{"formula": "Ge0.075Zr0.925O2", "sg": "P2_1/c", "case": "random-alloy phase", "xc": "r²SCAN", "mixing enthalpy ΔH_mix [meV per atom]": 23.6, "interaction parameter Ω [eV per shared site]": 1.021, "volumetric mass density [g cm⁻³]": 5.76, "relative volume deviation from Vegard's law [%]": 0.9}
{"formula": "Ag0.75Cu1.25ZnSiS4", "sg": "Pc", "case": "random alloy", "xc": "r²SCAN", "mixing enthalpy ΔH_mix [meV per atom]": 12.0, "interaction parameter Ω [eV per shared site]": 0.205, "volumetric mass density [g cm⁻³]": 4.18, "relative volume deviation from Vegard's law [%]": -0.1}
{"formula": "Sr0.375Ba0.625Gd2O4", "sg": "Pnma", "case": "random alloy", "xc": "r²SCAN", "mixing enthalpy ΔH_mix [meV per atom]": 4.3, "interaction parameter Ω [eV per shared site]": 0.130, "net spin magnetic moment per atom [μB/atom]": 0.00, "volumetric mass density [g cm⁻³]": 7.47, "relative volume deviation from Vegard's law [%]": 0.2}
{"formula": "Ir0.25Pb0.75O2", "sg": "P4_2/mnm", "case": "random-alloy phase", "xc": "r²SCAN", "mixing enthalpy ΔH_mix [meV per atom]": 24.5, "interaction parameter Ω [eV per shared site]": 0.392, "net spin magnetic moment per atom [μB/atom]": 0.10, "volumetric mass density [g cm⁻³]": 9.76, "relative volume deviation from Vegard's law [%]": 1.4}
{"formula": "La3Ir0.25Sb0.75O7", "sg": "Cmcm", "case": "random-alloy phase", "xc": "r²SCAN", "mixing enthalpy ΔH_mix [meV per atom]": 1.4, "interaction parameter Ω [eV per shared site]": 0.085, "net spin magnetic moment per atom [μB/atom]": 0.00, "volumetric mass density [g cm⁻³]": 6.76, "relative volume deviation from Vegard's law [%]": 0.2}
{"formula": "In0.889Ga0.111Sb", "sg": "F-43m", "case": "random-alloy phase", "xc": "r2SCAN+rVV10", "mixing enthalpy ΔH_mix [meV per atom]": 4.7, "interaction parameter Ω [eV per shared site]": 0.095, "volumetric mass density [g cm⁻³]": 5.67, "relative volume deviation from Vegard's law [%]": 0.0}
{"formula": "Si0.025Zr0.975O2", "sg": "P2_1/c", "case": "random-alloy phase", "xc": "r²SCAN", "mixing enthalpy ΔH_mix [meV per atom]": 15.4, "interaction parameter Ω [eV per shared site]": 1.901, "volumetric mass density [g cm⁻³]": 5.72, "relative volume deviation from Vegard's law [%]": 0.7}
{"formula": "LaRh0.5Lu0.5O3", "sg": "Pnma", "case": "random-alloy phase", "xc": "r²SCAN", "mixing enthalpy ΔH_mix [meV per atom]": 15.9, "interaction parameter Ω [eV per shared site]": 0.318, "volumetric mass density [g cm⁻³]": 8.00, "relative volume deviation from Vegard's law [%]": -0.2}
{"formula": "In0.35Sc0.65TaO4", "sg": "P2/c", "case": "random alloy", "xc": "r²SCAN", "mixing enthalpy ΔH_mix [meV per atom]": 2.2, "interaction parameter Ω [eV per shared site]": 0.058, "volumetric mass density [g cm⁻³]": 7.37, "relative volume deviation from Vegard's law [%]": 0.0}
{"formula": "Gd0.875Y0.125VO4", "sg": "I41/amd", "case": "random alloy", "xc": "r²SCAN", "mixing enthalpy ΔH_mix [meV per atom]": 0.3, "interaction parameter Ω [eV per shared site]": 0.016, "volumetric mass density [g cm⁻³]": 5.33, "relative volume deviation from Vegard's law [%]": 0.0}
{"formula": "ZnS0.891Se0.109", "sg": "F-43m", "case": "random-alloy phase", "xc": "r²SCAN", "mixing enthalpy ΔH_mix [meV per atom]": 3.2, "interaction parameter Ω [eV per shared site]": 0.067, "volumetric mass density [g cm⁻³]": 4.28, "relative volume deviation from Vegard's law [%]": -0.1}
{"formula": "HgTe0.762Se0.238", "sg": "P3_221", "case": "random-alloy phase", "xc": "r2SCAN+rVV10", "mixing enthalpy ΔH_mix [meV per atom]": 7.2, "interaction parameter Ω [eV per shared site]": 0.079, "volumetric mass density [g cm⁻³]": 8.82, "relative volume deviation from Vegard's law [%]": 0.5}